Simulation summary

Calculations on a silicon dopant on a gallium site (SiGa) (next to 2 As and 2 P) in Ga5P2As2Sb (C2, #5) (1 in 15) with r2SCAN yield a substitutional energy of 1.8 eV.
With r2SCAN, we obtain for Lu substituting for Mo in MoP2 (Cmc21) (1 in 12) a substitutional energy of 0.3 eV.
With rVV10, we obtain for a cobalt dopant on a ruthenium site (CoRu) in ruthenium(III) iodide (RuI3) (P6_3/mcm, #193) (1 in 6) a substitutional energy of -0.1 eV.
Calculations on an arsenic dopant on an antimony site (AsSb) in Sb2Se2Te (R-3m, #166) (1 in 14) with r²SCAN+rVV10 yield a substitutional energy of 0.4 eV.
Calculations on an indium dopant on a tin site (InSn) in Sn2Rh (I4/mcm, #140) (1 in 16) with r²SCAN+rVV10+SOC (remark: doubtful: it includes the strain energy of another functional's geometry) yield a substitutional energy of -0.1 eV.
With PET-OMat-S (machine-learned potential), we obtain for a manganese dopant on a cobalt site (MnCo) in CuNiCoSi (F-43m, #216) (1 in 8) a substitutional energy of 0.4 eV.
Calculations on a copper dopant on a manganese site (CuMn) in FeMnSi2 (Fm-3m, #225) (1 in 8) with PBEsol yield a substitutional energy of 1.1 eV.
With r²SCAN+SOC, we obtain for La substituting for Sr in Sr2CaInN (P4/mmm) (1 in 16) (remark: doubtful: it includes the strain energy of another functional's geometry) a substitutional energy of -1.3 eV.
Calculations on a tin dopant on a magnesium site (SnMg) in GaRhMg (P31m, #157) (1 in 9) with PBEsol yield a substitutional energy of 0.1 eV.
Calculations on a bismuth dopant on an iron site (BiFe) in Ir3Fe (Pm-3m, #221) (1 in 8) with r2SCAN (remark: doubtful) yield a substitutional energy of 2.6 eV.
With r²SCAN+SOC, we obtain for a lead dopant on a silicon site (PbSi) in FeZr6Si2 (P31m, #157) (1 in 6) a substitutional energy of 1.2 eV.
Calculations on a germanium dopant on an oxygen site (Ge_O) (site 3 of 3) in calcium metavanadate (CaV2O6) (C2/m, #12) (1 in 18) with HSE06 yield a substitutional energy of 3.1 eV.
Calculations on a lead dopant on a mercury site (PbHg) in beta-mercury sulfide (F-43m, #216) (1 in 16) with r2SCAN yield a substitutional energy of -0.3 eV.
Calculations on a bismuth dopant on a tellurium site (BiTe) in Hg4S2SeTe (I-42m, #121) (1 in 4) with r2SCAN yield a substitutional energy of 1.3 eV.
With HSE06, we obtain for a hafnium dopant on a vanadium site (Hf_V) in Sn2VTa5 (P-4m2, #115) (1 in 4) a substitutional energy of -0.1 eV.
Calculations on a gallium dopant on an aluminum site (GaAl) (site 1 of 2) in Al4TaTi3 (C2/m, #12) (1 in 16) with TM (remark: doubtful: the cell isn't fully relaxed) yield a substitutional energy of -0.2 eV.
With PBEsol, we obtain for Cr substituting for Nb in ferroelectric LiNbO3 (R3c) (1 in 8) a substitutional energy of 4.3 eV.
Calculations on a tin dopant on an indium site (SnIn) (next to 2 Ca, 8 In and 2 Rh) in In4RhCa (Pmma, #51) (1 in 16) with HSE06 (remark: doubtful: it includes the strain energy of another functional's geometry) yield a substitutional energy of 0.1 eV.
With PET-MAD-S 1.6 (machine-learned potential), we obtain for Bi substituting for Se in Cu3SbSe4 (P-43m) (1 in 16) a substitutional energy of 1.0 eV.
With MACE-MPA-0 (machine-learned potential), we obtain for an iron dopant on a manganese site (FeMn) in RhMnHf2 (P4/mmm, #123) (1 in 8) a substitutional energy of 0.0 eV.
Calculations on a nickel dopant on a chromium site (NiCr) in Mn3CrMo2 (R-3m, #166) (1 in 4) with BLYP (remark: doubtful: it includes the strain energy of another functional's geometry) yield a substitutional energy of 0.1 eV.
Calculations on a vanadium dopant on a niobium site in fergusonite yttrium niobate (C2/c, #15) (1 in 4) with AM05 (remark: doubtful: it includes the strain energy of another functional's geometry) yield a substitutional energy of 1.0 eV.
With r2SCAN, we obtain for an iron dopant on a vanadium site (Fe_V) in WVNb2 (P4/mmm, #123) (1 in 8) (remark: not the ground state; doubtful) a substitutional energy of 0.2 eV.
Calculations on a gallium dopant on a mercury site (GaHg) in HgAg2GeS3Se (Cm, #8) (1 in 4) with r²SCAN+D3(BJ) (remark: doubtful) yield a substitutional energy of -0.4 eV.
Calculations on a phosphorus dopant on an arsenic site (PAs) in InNaK2As2 (C2/c, #15) (1 in 8) with HSE06 yield a substitutional energy of 0.3 eV.
With r2SCAN, we obtain for a chromium dopant on a cobalt site (CrCo) in CoTa2 (I4/mcm, #140) (1 in 8) a substitutional energy of 1.7 eV.
With vdW-DF3-opt2, we obtain for Ba substituting for Sr in SrAuSi (P-3m1) (1 in 18) (remark: doubtful: it includes the strain energy of another functional's geometry) a substitutional energy of 0.2 eV.
Calculations on a silicon dopant on an arsenic site (SiAs) (next to 1 As) in ordered In0.5Al0.5As (Amm2, #38) (1 in 18) with HSE06 yield a substitutional energy of 0.4 eV.
With HSE06, we obtain for Al substituting for Zn (site 1 of 3) in Mg2Zn3Se2Te3 (Cm) (1 in 9) a substitutional energy of 1.5 eV.
Calculations on Cd substituting for Bi in USbBi (P4/nmm) (1 in 8) with r2SCAN (remark: doubtful: it includes the strain energy of another functional's geometry) yield a substitutional energy of -0.6 eV.
Calculations on a copper dopant on a silicon site (CuSi) in akimotoite (magnesium metasilicate) (1 in 8) with PBEsol yield a substitutional energy of 8.3 eV.
Calculations on a bismuth dopant on a selenium site (BiSe) in ordered Mg0.25Hg0.75Se (P-43m, #215) (1 in 16) with PBEsol+D3(BJ) (remark: doubtful: it includes the strain energy of another functional's geometry) yield a substitutional energy of 2.0 eV.